| formula | space group | functional | optical dielectric constant calculated with r2SCAN |
|---|---|---|---|
| monoclinic VInO4 | C2/m | DFT (r2SCAN) | 3.85 |
| LuLiO2 | I4_1/amd | DFT (r2SCAN) | 3.65 |